crystal	case	functional	remark	core-level S 2p binding-energy shift (relative to the perfect crystal) [eV]
cubic zinc(II) sulfide	Na_{Zn}-Na_{Zn} pair, charge 0, atom: S with 1 S at 2.10 Å, 2 Zn at 2.40 Å and 1 Na at 2.61 Å, 2.1 Å from the defect	PBEsol ΔSCF on r2SCAN geometries	such values missed their lab check, which had only other elements; less sure, as charge may have moved towards the hole	0.90